r²SCAN run on Au3AsS4 (space group I-42m, tetragonal) finished: ΔHf = 0.1 eV per atom
r²SCAN run on Be8HgCd7Si16As32 (space group I-4), (211) surface finished: specific surface energy = 0.8 J/m2
HSE06 with spin-orbit coupling run on Bi3O3S (space group R-3, rhombohedral) finished: calculated E_gap = 0.0 eV
r²SCAN run on Zr2Hf2C3 (space group P4/mmm, tetragonal), face: (0 0 1), rich: C finished: (001) surface energy γ for the lowest-energy termination at the carbon-rich limit = 1.69 J/m2, work function Φ of the lowest-energy (001) surface termination at the C-rich limit = 3.67 eV
r²SCAN+rVV10 run on (010)-oriented ZrAg2Cs2Te4 surface (space group C222, orthorhombic) (remark: may be polar) finished: specific surface energy = 0.7 J/m2
r²SCAN with spin-orbit coupling run on GaZn2CuTe4 (space group I-42m, tetragonal) finished: spin-orbit split-off energy ΔSO (r2SCAN) = 0.622 eV, r2SCAN spin splitting at the valence band maximum = 0.000 meV, linear spin-splitting coefficient at the valence band maximum (r2SCAN) = 0.06 eV Å, proportion of Rashba-type spin texture at the VB edge calculated with r²SCAN = 0.00 %, uniaxial share of the spin texture around the valence band maximum, calculated with r2SCAN = 50 %
r²SCAN+D4 run on CdI2-type ZrSe2 finished: net magnetization = 0.0 Bohr magnetons per atom
r²SCAN run on (0001)-oriented Rb2GeF6 surface (space group P-3m1, trigonal) finished: specific surface energy = 0.1 J/m2